Computed values

Calculations on tetragonal SnO with SevenNet-l3i5 (machine-learned potential) (remark: doubtful: it includes the strain energy of another functional's geometry) yield a formation energy of -1.27 eV per atom. When it is measured, the formation enthalpy is -285.8 kJ/mol (romarchite).
Calculations on orthorhombic LaGaO3(001) surface (5.5 Å thick) with DFT (PBEsol) yield an ionization potential of 5.44 eV.